Formula; Symmetry; System; Method; Energy relative to the unstrained structure [meV atom⁻¹]; Average in-plane stress (tensile positive) [GPa]
GeSi6; R3m; +2% biaxial strain in the (0001) plane; Tersoff (force field); 10.33; 3.967